Computed values

Within DFT-PBE, a sheet of SnO is found to have an IP of 5.01 eV. Within DFT-PBEsol, an isolated sheet of Sn$_{2}$PtS$_{2}$Se$_{4}$ (in-plane ε$_{xx}$ = ε$_{yy}$ = +0.8%) is found to have an IP of 5.77 eV. An isolated sheet of Hf$_{4}$ZrSnS$_{12}$ was studied in HSEsol, where its IP equals 7.04 eV. Within DFT-PBEsol, a sheet of CuBr (on the lattice of CuI) is found to have an IP of 5.20 eV. An isolated sheet of SnSSe was studied in DFT-r2SCAN (remark: doubtful), where its IP equals 6.30 eV. Within DFT-PBEsol, a sheet of BO2N (-0.5% uniaxial strain in its plane, at right angles to a shortest lattice vector) (remark: doubtful) is found to have an IP of 7.52 eV. An isolated sheet of BAs was studied in DFT-PBE, where its IP equals 4.90 eV. Within DFT (LDA), an isolated sheet of ordered W$_{0.5}$Mo$_{0.5}$S$_{2}$ (in-plane ε$_{xx}$ = ε$_{yy}$ = +1%) is found to have an IP of 6.10 eV. Within HSEsol, a sheet of V2MoReSeS7 (remark: doubtful) is found to have an IP of 6.02 eV. Within DFT-PBEsol, an isolated sheet of SnSiS$_{2}$Se$_{2}$ (lattice fixed to that of SnGeS$_{2}$Se$_{2}$) (remark: doubtful) is found to have an IP of 6.28 eV. A sheet of WTeSe (+0.75% biaxial strain in its plane) was studied in DFT-PBE, where its IP equals 4.84 eV. A sheet of MoSe2 (+2% uniaxial strain in its plane, at right angles to a shortest lattice vector) was studied in DFT-PBE, where its IP equals 5.36 eV. An isolated sheet of WMoS$_{2}$Se$_{2}$ was studied in DFT-PBEsol, where its IP equals 5.52 eV. Within DFT-PBEsol, an isolated sheet of Al$_{2}$NCl (in-plane ε$_{xx}$ = ε$_{yy}$ = +1.5%) is found to have an IP of 5.40 eV. An isolated sheet of HfSe$_{2}$ (uniaxial ΔL/L$_{0}$ = +2.4% along the in-plane direction orthogonal to a shortest lattice vector) was studied in DFT-r2SCAN, where its IP equals 5.95 eV. Within SCAN, a sheet of InSe is found to have an IP of 6.20 eV. Within SCAN, an isolated sheet of SnGeSSe (remark: doubtful) is found to have an IP of 4.84 eV. Within PBEsol+D3(BJ), an isolated sheet of Mg$_{2}$SnSe$_{6}$O (remark: doubtful) is found to have an IP of 6.19 eV. Within DFT-PBEsol, an isolated sheet of Sc$_{2}$SeTe$_{2}$ (uniaxial ΔL/L$_{0}$ = +1% along the in-plane direction orthogonal to a shortest lattice vector) is found to have an IP of 5.36 eV. An isolated sheet of Cr$_{4}$S$_{3}$OBr$_{4}$ (in-plane ε$_{xx}$ = ε$_{yy}$ = +1%) was studied in DFT-PBEsol (remark: doubtful), where its IP equals 5.62 eV. Within DFT-PBEsol, an isolated sheet of SnAsSe$_{3}$ (uniaxial ΔL/L$_{0}$ = +2.4% along the in-plane direction orthogonal to a shortest lattice vector) is found to have an IP of 5.16 eV. Within DFT-PBEsol, an isolated sheet of ZrTe$_{2}$I$_{2}$ (lattice fixed to that of ThTe$_{2}$I$_{2}$) is found to have an IP of 5.29 eV. Within rSCAN, a sheet of Sb4Se3Te3 is found to have an IP of 5.31 eV. Within DFT (LDA), a sheet of MoS2 (+3% biaxial strain in its plane) is found to have an IP of 6.03 eV. An isolated sheet of GeS (uniaxial ΔL/L$_{0}$ = +1.2% along the in-plane direction orthogonal to a shortest lattice vector) was studied in HSEsol, where its IP equals 4.93 eV. An isolated sheet of WTe$_{2}$ (uniaxial ΔL/L$_{0}$ = +1.6% along the in-plane direction orthogonal to a shortest lattice vector) was studied in PW91, where its IP equals 4.80 eV. Within HSE06+D3(BJ), a sheet of GaGeTe is found to have an IP of 5.35 eV. Within DFT (LDA), an isolated sheet of Hf$_{2}$SnS$_{6}$ (lattice fixed to that of Hf$_{2}$TiS$_{6}$) is found to have an IP of 6.31 eV. Within DFT-HSE06, an isolated sheet of Tl$_{2}$Ga$_{2}$S$_{3}$Te (remark: doubtful) is found to have an IP of 5.90 eV. An isolated sheet of ordered CdS$_{0.5}$Se$_{0.5}$ was studied in DFT-PBEsol (remark: doubtful), where its IP equals 4.95 eV. A sheet of PbSnO2 (+1.5% uniaxial strain along a shortest lattice vector, other dimensions held) was studied in DFT (LDA) (remark: doubtful), where its IP equals 5.68 eV. Within HSE03, an isolated sheet of W$_{2}$MoS$_{6}$ (uniaxial strain ε$_{xx}$ = +1.2%, x ∥ shortest lattice vector) is found to have an IP of 6.10 eV.